crystal  space group  system  method  remark  maximum local spin moment [Bohr magnetons]
TiCo  Pm-3m, no. 221  -3.6% strain applied along the [111] axis  LDA (VWN)  doubtful  0.000